r2SCAN shifted to the HSE06 gap + SOC run on BaBiSe2O6Cl (Cmc21) finished: refractive index na at 589 nm = 2.13, b-axis refractive index at 589 nm = 2.06, real part of the refractive index for E ∥ c at 589 nm = 2.05
r2SCAN shifted to the HSE06 gap run on Tl4Si5O12 (C2/c) finished: refractive index for 589 nm light polarised at an angle of 19° to the a-axis = 1.86, b-axis refractive index at 589 nm = 1.88, refractive index at 589 nm at 24° to the c axis = 1.89